Formula; Space group; System; Method; ΔE_ads(CO) at the HSE06-D4 level [eV]
CuTeSeCl; P21/c; (001) surface; the study of adsorption in HSE06+D4 (starting from r2SCAN+rVV10's structures); -0.19